compound, theory, remark, "harmonic ΔG_ads at 200 °C, 10 Pa [eV]", "harmonic ΔG_ads at 300 °C, 10 Pa [eV]", "harmonic ΔG_ads at 400 °C, 10 Pa [eV]"
cyclo[CH2CH2CH2CH2CH2CH2CHCH] surface species on rhodium (100), r2SCAN+rVV10//rev-vdW-DF2, the same calculation in rev-vdW-DF2 missed its lab check on binding energies, -0.96, -0.68, -0.40
CH2CHNCH2 adsorbed on Al-terminated NiAl(100), rev-vdW-DF2, this method missed its lab check on binding energies, -1.94, -1.64, -1.35
AlCl2F adsorbed on Al-terminated D023-ZrAl3(110), rev-vdW-DF2, this method missed its lab check on binding energies, -1.00, -0.74, -0.48
AlClI2/Ni2Al3(10-11) (Al-terminated), r2SCAN+rVV10//rev-vdW-DF2, the same calculation in rev-vdW-DF2 missed its lab check on binding energies, -1.60, -1.33, -1.07